Simulation summary

Tl₂Np₂HfS₆ [C2/m] / r2SCAN+rVV10 / hole mass (along b): 5.7 m_e / hole mass (along a): 6.3 m_e
RbNbSi₃O₉ [P6̄c2] / r2SCAN / hole mass (in the ab plane): 7.9 m_e / hole mass (along c): 1.1 m_e
LaCoB5O10 [P21/c] / r2SCAN+U / hole mass (along b): 16 m_e / hole mass (at 10° from c): 31 m_e
CsNa2TiBr6 [P1] / r2SCAN+U+rVV10 / hole mass (at 24° from the normal to the ac plane): 4.8 m_e / hole mass (at 20° from c): 8.7 m_e / hole mass (at 20° from the normal to the bc plane): 26 m_e